First-principles data

W2MoO9 (Cmmm), +0.75% uniaxial strain along [010] | PET-OMat-S (machine-learned potential) | volume per atom: 15.6 Å3/atom